First-principles data

formula & symmetry & method & ⟨d⟩ from the Ta site to its 9 NNs [Å] \\
\hline
HfZrSiTa & Pm & r2SCAN & 3.044 \\
Ta3Si3C5 & Cm & PBEsol & 2.465 \\